Simulation summary

At the PBEsol level, Zr10Si7 (P-31m) shows a density of states within about 0.4 eV of the Fermi level of 0.599 states/eV per atom.
According to PBEsol, Sn2Cs4BrCl3I4 (C2/m) has a hole mass (harmonic mean over directions) of 0.206 m_e and an energy of mixing from Cs2SnCl2I2 and Cs2SnBr2I2 in the I4/mmm structure of 0.895 meV/atom.
At the r²SCAN level, AlIn2BSb4 (P1) shows a lattice constant a of 4.319 Å, a lattice constant b of 7.541 Å and a lattice constant c of 7.572 Å.
According to PET-OMAD-S (machine-learned potential), a CrNb5(010) slab (Cmmm) (20.0 Å thick) has a surface energy of 2.08 J/m².
At the BEEF-vdW level, a neutral Sc antisite on the Mg site in InSc2MgN (P4/mmm) (cell size N_atoms = 30) shows a density of states within about 0.4 eV of the Fermi level of 0.291 states/eV per atom.
At the BLYP level, the (11-20) surface of ScNbC2 (P63/mmc) (6.4 Å film) shows a work function of 2.83 eV.
At the rev-vdW-DF2+SOC level, a U2SbN2(11-20) slab (P-3m1) (5.7 Å thick) shows a work function of 3.62 eV.
At the HSE06 level, AlCu5Co (I4mm) shows a calculated band gap of 0.00 eV.